Calculated properties

According to r2SCAN-L, CaPdGa2Ge (I4mm, tetragonal) has a volume of 19 Å³ per atom.

At the PBEsol+D3(BJ) level, ordered Rb0.5Li2.5Bi (P3m1, trigonal) shows a volume of 25 Å³ per atom.